Simulation summary

| compound | space group | case | functional | remark | result |
|---|---|---|---|---|---|
| ZrS | P4/nmm | under uniaxial strain of +2% in the [100] direction | DFT (LDA) | - | electronic density of states near the Fermi level (within about 0.2 eV) 0.641 states/eV per atom; mean Fermi velocity ⟨v_F⟩ 5.275 10⁵ m/s; strain energy per atom 1.938 meV atom⁻¹; stress along the uniaxial loading direction (positive for tension) 2.090 GPa |
| Cs2CaSnO4 | P-1 | P2/m site ordering | DFT-PBEsol | - | volume 17.2 A^3/atom |
| Ti2TaMoC3 | P-1 | (010)-plane biaxial strain: -0.5% | DFT (r2SCAN) | - | volume 11.7 A^3/atom |
| CdHfNbC | P2/m | - | DFT-PBEsol | - | B_0 141 GPa |
| HfV2SnS8 | P2/m | - | PET-OMat-S (machine-learned potential) | doubtful: it includes the strain energy of another functional's geometry | enthalpy of formation -0.82 eV/atom |
| VMo3 | Fm-3m | under an applied pressure of 5 GPa | DFT (r2SCAN) | - | volume 14.7 A^3/atom |
| WRuNi2 | I4/mmm | - | DFT-PBEsol | - | enthalpy of formation -0.03 eV/atom |
| TaV6 | I4/mmm | - | hybrid DFT (HSE06) | - | electronic density of states near the Fermi level (within about 0.2 eV) 1.179 states/eV per atom |